Computed values

Compound  Symmetry  Case  Method  Remark  Smallest-magnitude principal value of the ²⁷Al hyperfine tensor [MHz]  Intermediate-magnitude principal value of the ²⁷Al hyperfine tensor [MHz]  Aluminum-27 A-tensor principal value with the largest magnitude [MHz]
AlN  -  magnesium–yttrium complex (Mg_Al–Y_Al), charge +1, spin 1, about C1 symmetry, nucleus: Al with 4 N at 1.86 to 1.94 Å, 4.69 Å from the atom with the most spin  HSE06  the isotropic part lacks core polarization  -11.1  -13.8  -14.0
α-Al2O3  R-3c  Si on Al's site next to Zr on Al's site, charge +1, spin 1/2, about C1 symmetry, nucleus: Al with 6 O at 1.84 to 1.98 Å, 3.57 Å from the atom with the most spin  HSE06  this charge is never the stable one; the isotropic part lacks core polarization  8.12  8.25  10.4